Computed values

Q: What does band alignment (HSE06, as a correction to r²SCAN) give for ordered Hf0.75Ti0.25O2(001) surface (I-42m) (remark: about 0.6 eV less on a face of like energy)?
A: The HSE06 hole injection barrier from GaAs is 3.50 eV.